## Mo (110), bare, reaction SiMe3(NHSiMe3) → SiMe3* + NHSiMe3* (SiMe3(NHSiMe3) = hexamethyldisilazane), A = 1.12 nm² per cell
rev-vdW-DF2//r2SCAN+rVV10 results
remark: not checked against measurements
energy of the adsorbed products relative to the separated reactants: -2.16 eV